Calculated properties

r2SCAN+U gives V_O⁰ in rhombohedral KBaFe₂O₆ [R-3m, No. 166] a change of the net moment by a vacancy of 0.00 μB.
GGA-PBE gives a (221) slab of cubic AcPt [Pm-3m, No. 221] a surface energy of 0.70 J/m².
r²SCAN predicts that hexagonal LiPt₃B [P-62m, No. 189] has a density of 15.47 g/cm³, a cohesive energy of 5.34 eV/atom and a states at Fermi level of 0.427 per eV per atom.
r²SCAN gives trigonal Nb₂In₂C [P-3m1, No. 164] a volume of 17.5 Å³ per atom.
r²SCAN gives a (110) slab of cubic antiperovskite Ca₃GeO (differently terminated) (remark: may be polar) a surface energy of 1.47 J/m².
r2SCAN+rVV10 gives CsCeTe4 [P4/nbm] an energy of formation of -1.15 eV per atom.
HSE predicts that ErLuCl6 [C2] (remark: 4f levels left out) has a theoretical least direct gap of 6.20 eV.
r2SCAN+D4 predicts that rhombohedral ordered BSe₀.₅S₀.₅ [R-3m, No. 166] has a volume of 15.0 Å³ per atom.
r2SCAN+rVV10 gives a (100) slab of monoclinic ZrSeS [C2/m, No. 12] a surface energy of 0.23 J/m².
r2SCAN+rVV10 predicts that a (105) slab of tetragonal ThNi₂Ge₂ [I4/mmm, No. 139] (treated as non-magnetic) has a surface energy of 1.64 J/m².
r²SCAN predicts that monoclinic NaBaBO₃ [C2/m, No. 12] has a density of 4.50 g/cm³ and a cohesive energy of 5.71 eV/atom.
r2SCAN+rVV10 predicts that a (110) slab of zincblende beryllium telluride has a surface energy of 0.59 J/m².
r²SCAN gives monoclinic Rh(HF₂)F₂ [P2₁/c, No. 14] a mean surface energy of the equilibrium shape of 0.33 J/m², a share of the equilibrium shape on its main form of face of 72 % and a formation energy of a 5 nm particle of -1.694 eV per atom.
r²SCAN gives monoclinic Li₄Ca₂MgSi₂N₆ [C2/m, No. 12] a net moment of 0.00 μB per atom.
r2SCAN+rVV10 predicts that monoclinic RbKCuP [P2₁/m, No. 11] has a net moment of 0.00 μB per atom.
G0W0 from r2SCAN gives tetragonal thallium thiogallate [I4/mcm, No. 140] a theoretical band gap by G0W0 of 1.73 eV. Experiment gives TlGaS2 (C2/c) a band gap of 2.45 eV (direct).
r²SCAN predicts that Ruddlesden-Popper distrontium stannate [I4/mmm, No. 139] has a net moment of 0.00 μB per atom.
GGA-PBE gives hexagonal YRhPb [P-62m, No. 189] a volume of 22.2 Å³ per atom.
HSE predicts that monoclinic LiGa₃O₅ [C2/m, No. 12] has a theoretical least direct gap of 4.51 eV.
HSE gives rhombohedral Na₃AlBr₆ [R-3, No. 148] a theoretical least direct gap of 4.70 eV.
VASP (HSE06, coarse mesh) predicts that In₄AsP₃ under +1.5% strain has a log10 of the direct electron Auger coefficient Cn of -30.57 cm⁶/s and a height of the lowest X or L valley of 0.894 eV.
Our DFT code (PBE-D4) predicts that ATS-type SiO2 at 380 K and 8 bar (Cl2 alone) has a heat of adsorption of 31.9 kJ/mol, a barrier through the crystal of 2.28 RT and a log10 of the Henry constant in mmol/(g bar) of 0.852.
PET-MAD gives the (0001) surface of LiMgFe4P4 [P-3m1] a transition-state energy for splitting N2 by a learned potential, which relaxed the structures of 2.65 eV, an adsorption energy of whole N2 by a learned potential, which relaxed the structures of -0.17 eV and an energy of N2's fragments side by side by a learned potential, which relaxed the structures of 1.53 eV.
r2SCAN+rVV10 predicts that orthorhombic TlCaI₃ [Cmcm, No. 63] has a volume of 38.9 Å³ per atom.
r²SCAN predicts that tetragonal YOF [P4/nmm] has a net moment of 0.00 μB per atom.
r2SCAN+rVV10 gives the (100) surface of K2PtPb [Cmcm] a work function of 1.89 eV.
HSE gives rhombohedral Ba₂BiSbO₆ [R-3, No. 148] a theoretical band gap of 2.85 eV.
r2SCAN, with faces that a learned potential relaxed and DFT didn't predicts that tetragonal EuCuSeF [P4/nmm, No. 129] has a formation energy of a 5 nm particle, from slabs that a learned potential relaxed and DFT didn't of -2.108 eV per atom.
rev-vdW-DF2 gives CdI2-type MgI2 [P-3m1] a density of 4.49 g/cm³. Experiment gives it a density of 4.43 g/cm³ (hexagonal).
r2SCAN+rVV10 gives cubic Ba₂Rh [Fm-3m, No. 225] an energy of formation of -0.17 eV per atom.
r²SCAN gives tetragonal LaPt₃B [P4mm, No. 99] an energy of formation of -0.98 eV per atom.
r²SCAN gives trigonal RbY(SO₄)₂ [P-3m1, No. 164] a volume of 17.2 Å³ per atom.